Calculated properties

vacancy on the Si sublattice near the nitrided SiO2/4H-SiC interface on the polar faces, 0.6 Å into the 4H-SiC from interface 1, the Si face, (0001), of 4H-SiC against nitrided SiO2, at a site bonded to 3 C + 1 N / HISS (remark: one site in one model; one charge is only metastable; the same calculation in HSE06 missed its lab check) / trap energy E_T − E_V for the -3/-4 transition, with E_V of 4H-SiC: 4.06 eV
Si vacancy near the interface of Al2O3 on the (0001) face of 4H-SiC, Al2O3 on carbon-face (000-1) 4H-SiC, site in the SiC 4.0 Å away from interface 2, with 4 nearest-neighbour C / r²SCAN (remark: one site in one model; a metastable level in HSE06; the defect moves or rebonds away from this site; includes a wider rearrangement of the stack; involves a charge that breaks a bond of the interface's own; the same calculation in HSE06 missed its lab check) / trap energy E_T − E_V for the +1/0 transition, with E_V of 4H-SiC: 1.05 eV